Calculations on Sc-site Ca in orthorhombic perovskite scandium aluminate (1 out of 8) with SevenNet-0+D3(BJ) (machine-learned potential) yield a ΔE_sub of 2.79 eV.

With LDA, we obtain for the (10-10) TiPo surface in P6_3/mmc, hexagonal (film 9.7 angstroms in thickness) a computed energy gap of 0.00 eV.

Calculations on a slab cut parallel to the (100) plane of CuAgCaSi2 (around 8 angstroms thick, outermost silver swapped out for zinc) with HISS yield a computed energy gap of 0.00 eV.

Calculations on Ca-site Sc in PdCaF4 in I4/mcm, tetragonal (1 out of 4) with mBEEF yield a total spin magnetic moment of the cell of 1 μB and a highest spin magnetic moment among all atomic sites of 0.253 μB.